First-principles data

Y3CuSiSe7 [P63], Li_i⁰ defect, 24-site supercell by GGA-PBEsol (remark: doubtful) → total spin moment per cell 0.374 μ_B, largest atomic spin magnetic moment 0.053 μ_B
PdNiGe [P4/nmm], Mo_Ni defect, 1/8 substitution by BEEF-vdW → electronic density of states near the Fermi level (within about 0.4 eV) 0.461 states/eV per atom
(110)-oriented Sc2ZnGa surface [Fm-3m], film 9.3 angstroms in thickness by WC → electronic density of states near the Fermi level (within about 0.2 eV) 0.920 states/eV per atom
V7Ge [I4/mmm] by HSE06 hybrid DFT → calculated electronic band gap 0.0 eV